First-principles data

| Formula | Case | Method | Remark | Result |
|---|---|---|---|---|
| amorphous In-Ga-Zn oxide (In:Ga:Zn = 1:1:2) | O atom (bonded to 2 In and 1 Zn; 3.21 Å from the defect) at an O vacancy holding one H (charge -1; as H on metal; the missing O was bonded to 1 In, 1 Ga and 2 Zn; nearest metals In at 1.7 Å, In at 2.1 Å, Zn at 2.2 Å, Ga at 2.7 Å and Zn at 3.2 Å) | LAK on r2SCAN geometries | such values missed their lab check; a learned potential made the glass; metals trap two of the electrons, and in HSE06 such forms are almost never as stable as charge +1; includes a lasting rearrangement of the glass; the sign means little, as η is near 1 | ¹⁷O quadrupolar coupling constant C_Q 1.93 MHz |
| first TS on the Si–O cleavage pathway for F⁻ attack on the SiO₂ model cluster Si(OSiH₃)F₂-OSiH₃ in aqueous solution | 3 further explicit waters, etchant at 1 mol/L, associative path; at this point: Si-F forms | ωB97M-V/SMD//B3LYP-D4 | - | Wiberg bond index of the Si–O bond to the leaving group 0.75; IAO net charge q(Si) of the central atom 2.03 e; charge of the departing O atom in the intrinsic atomic orbital basis -1.01 e; Si-F Wiberg bond order (forming bond) 0.15 |
| Ru adatom on a freestanding 2H-MoS₂ monolayer | - | r2SCAN+rVV10 | not checked against measurements | binding energy of the free neutral atom to the sheet (positive if bound) 2.85 eV |
| atomic O adsorbed on α-quartz SiO2(0001) with 9.7 geminal silanols per nm² | coverage 0.70 per nm² | CCSD(T)-corrected RPA+rSE//r2SCAN+rVV10 | not checked against measurements; at best metastable, as a reacted form is lower in r2SCAN+rVV10; a bond of the surface opens | adsorption energy (negative if bound) -0.94 eV |